Compound, Space group, Functional, Remark, Formation energy [eV per atom]
Sr2TiPbO6, Amm2, GGA-PBE, -, -2.37
rhombohedral AlSc2YN4, #160, PET-MAD-S 1.6+D3(BJ) (machine-learned potential), -, -1.94
Ni4Sn3Si, Pm, WC, doubtful: it includes the strain energy of another functional's geometry, -0.29
hexagonal VScSe2Te2, #187, PBE+D3(BJ), -, -0.70